Q: What does HSE06 give for a (010)-oriented monoclinic Ni<sub>3</sub>AgSn<sub>2</sub>Sb surface (Cm) (10.3 Å thick film) (remark: doubtful: it includes the strain energy of another functional's geometry)?
A: The surface energy σ is 1.0 J/m^2.

Task: estimate the HSE06 result for a (100)-oriented tetragonal CaCoSi surface (P4/nmm) (17.4 Å thick film) (remark: doubtful: it includes the strain energy of another functional's geometry).
Answer: surface energy σ 1.5 J/m^2

Q: What does optB88-vdW give for a (110)-oriented orthorhombic Fe<sub>3</sub>Al<sub>2</sub>B<sub>2</sub> surface (Cmmm) (8.5 Å thick film) (remark: doubtful: it includes the strain energy of another functional's geometry)?
A: The surface energy σ is 2.9 J/m^2.

Q: What does MACE-MPA-0 (machine-learned potential) give for a (110)-oriented tetragonal Nb<sub>4</sub>Mo surface (I4/m) (10.3 Å thick film)?
A: The surface energy σ is 2.2 J/m^2.

Task: estimate the PBEsol result for a (110)-oriented tetragonal TiNbC<sub>2</sub> surface (P4/mmm) (8.8 Å thick film).
Answer: surface energy σ 1.7 J/m^2

Task: estimate the PBEsol result for the (11-20) surface of Sr2CuGa (R3m) (6.5 Å film).
Answer: surface energy σ 0.7 J/m^2

Q: What does LAK give for a (110)-oriented zincblende beryllium monoxide surface (10.8 Å thick film) (remark: doubtful: it includes the strain energy of another functional's geometry)?
A: The surface energy σ is 1.6 J/m^2.

Task: estimate the r²SCAN result for the (100) surface of KLi2Sb (Pmmn) (14.2 Å film).
Answer: surface energy σ 0.5 J/m^2

Task: estimate the r2SCAN+D3(BJ) result for a (10-10)-oriented rhombohedral Y<sub>4</sub>Zn<sub>3</sub>Al surface (R-3m) (5.8 Å thick film).
Answer: surface energy σ 1.5 J/m^2

Task: estimate the SCAN result for the (010) surface of LuHOSe (P21/m) (7.8 Å film) (remark: doubtful: it includes the strain energy of another functional's geometry).
Answer: surface energy σ 0.7 J/m^2

Q: What does PET-OMat-S (machine-learned potential) give for the (001) surface of Ti3W (Cmcm) (4.4 Å film)?
A: The surface energy σ is 1.7 J/m^2.

Q: What does PBEsol give for a (10-10)-oriented rhombohedral Ca<sub>4</sub>Mg<sub>3</sub> surface (R-3) (8.6 Å thick film)?
A: The surface energy σ is 0.6 J/m^2.

Task: estimate the PET-MAD-S 1.6 (machine-learned potential) result for a (10-11)-oriented rhombohedral polonium surface (R-3m) (13.1 Å thick film).
Answer: surface energy σ 0.2 J/m^2

Task: estimate the optPBE-vdW result for a (110)-oriented tetragonal HfZr<sub>3</sub>NbN<sub>5</sub> surface (I4mm) (4.5 Å thick film) (remark: doubtful: it includes the strain energy of another functional's geometry).
Answer: surface energy σ 1.5 J/m^2

Q: What does PBEsol+D3 give for a (100)-oriented tetragonal Cs<sub>2</sub>SnCl<sub>3</sub>Br surface (I4mm) (11.0 Å thick film) (remark: doubtful: it includes the strain energy of another functional's geometry)?
A: The surface energy σ is 0.2 J/m^2.

Q: What does PET-OMat-S (machine-learned potential) give for a (110)-oriented cubic BaCaZnIn surface (F-43m) (11.1 Å thick film)?
A: The surface energy σ is 0.4 J/m^2.

Q: What does PBEsol give for a (010)-oriented orthorhombic TaMn<sub>2</sub>Co<sub>3</sub> surface (Cmmm) (12.3 Å thick film)?
A: The surface energy σ is 2.6 J/m^2.

Task: estimate the r2SCAN+rVV10 result for a (001)-oriented tetragonal YbNi<sub>4</sub>As<sub>2</sub> surface (P4<sub>2</sub>/mnm) (7.4 Å thick film) (remark: doubtful: it includes the strain energy of another functional's geometry).
Answer: surface energy σ 1.9 J/m^2

Task: estimate the r²SCAN result for the (010) surface of CaBi2O4 (C2/m) (8.8 Å film).
Answer: surface energy σ 0.9 J/m^2

Task: estimate the r²SCAN result for a (010)-oriented orthorhombic Ca<sub>3</sub>Pd<sub>2</sub>Au surface (Cmmm) (14.8 Å thick film).
Answer: surface energy σ 0.8 J/m^2

Q: What does PBEsol give for a (110)-oriented orthorhombic lanthanum orthotantalate surface (Cmc2<sub>1</sub>) (11.4 Å thick film)?
A: The surface energy σ is 0.9 J/m^2.

Q: What does PBEsol give for a (10-10)-oriented hexagonal HfPo surface (P6<sub>3</sub>/mmc) (9.6 Å thick film)?
A: The surface energy σ is 0.6 J/m^2.

Q: What does PBEsol give for the (110) surface of Ag9Cu (P4/m) (4.5 Å film)?
A: The surface energy σ is 1.2 J/m^2.

Task: estimate the PBEsol result for a (110)-oriented tetragonal ZrPdAg surface (I4mm) (12.3 Å thick film).
Answer: surface energy σ 1.6 J/m^2

Q: What does PBEsol give for the (10-10) surface of GdPdIn (P-62m) (19.7 Å film)?
A: The surface energy σ is 1.4 J/m^2.

Task: estimate the HSE06 result for a (110)-oriented monoclinic RhPt<sub>2</sub>Pd<sub>8</sub> surface (C2/m) (11.2 Å thick film) (remark: doubtful: it includes the strain energy of another functional's geometry).
Answer: surface energy σ 1.7 J/m^2

Task: estimate the r2SCAN+SOC result for a (11-20)-oriented rhombohedral CsLaTe<sub>2</sub> surface (R3m) (11.7 Å thick film) (remark: doubtful: it includes the strain energy of another functional's geometry).
Answer: surface energy σ 0.4 J/m^2

Task: estimate the r²SCAN result for a (100)-oriented tetragonal HfCo<sub>2</sub>B<sub>2</sub> surface (I4/mmm) (6.8 Å thick film).
Answer: surface energy σ 3.5 J/m^2

Task: estimate the PET-MAD-S 1.6 (machine-learned potential) result for a (111) slab of Fr₂WBr₆ (Fm3̄m) (6.2 Å film).
Answer: surface energy σ 0.1 J/m^2

Task: estimate the SevenNet-l3i5+D3(BJ) (machine-learned potential) result for a (010)-oriented orthorhombic Ca<sub>4</sub>AuAgN<sub>2</sub> surface (Amm2) (5.3 Å thick film).
Answer: surface energy σ 1.2 J/m^2

Task: estimate the vdW-DF result for a (110)-oriented tetragonal ordered Sr<sub>0.8</sub>Ca<sub>0.2</sub>O surface (I4/m) (16.9 Å thick film) (remark: doubtful: it includes the strain energy of another functional's geometry).
Answer: surface energy σ 1.1 J/m^2

Q: What does HISS+SOC give for the (110) surface of TaNi2Al3 (P4/mmm) (6.1 Å film) (remark: doubtful: it includes the strain energy of another functional's geometry)?
A: The surface energy σ is 2.2 J/m^2.